According to TPSS, CsHF in C2/m (at 4.5 GPa) has a calculated band gap of 6.06 eV.